Cs2In2(Te4O10)(TeO3)2 (space group P-1, #2) (using the r²SCAN-relaxed structure) was studied in B3LYP, where its calculated Eg (direct) equals 4.81 eV. 1T-CrTe2 was studied in HSEsol, where its T_Debye equals 171 K. LaIr3 (space group R-3m, #166) was studied in GGA-PBEsol, where its net magnetization equals 0.00 μB per atom. Within OFR2, orthorhombic ZnSiN2 (space group Pna21) is found to have an average volume per atom of 10.3 A^3/atom.